{"compound": "gas-phase ion-pair formation e⁻ + ZrCpH3 → ZrCpH2⁺ + H⁻ + e⁻", "method": "r²SCAN-D4//ωB97X-D3(BJ)", "remark": "not checked against measurements", "thermochemical threshold energy at 0 K [eV]": 8.62}
{"compound": "gas-phase dissociative ionization e⁻ + W(tBu)F5 → W(tBu)F4⁺ + F + 2 e⁻", "method": "B2GP-PLYP-D3(BJ)//ωB97X-D3(BJ)", "remark": "not checked against measurements", "thermochemical threshold energy at 0 K [eV]": 12.03}
{"compound": "gas-phase electron-impact dissociative ionization SrCl2 + e⁻ → Cl⁺ + SrCl + 2e⁻", "method": "PBE0-D3(BJ)//ωB97X-D3(BJ)", "remark": "not checked against measurements", "thermochemical threshold energy at 0 K [eV]": 17.76}
{"compound": "the gas-phase ion-pair formation e⁻ + ZrCl(OH)2 → Zr(OH)2⁺ + Cl⁻ + e⁻", "method": "ωB97M-V//ωB97X-D3(BJ)", "remark": "not checked against measurements", "thermochemical threshold energy at 0 K [eV]": 7.98}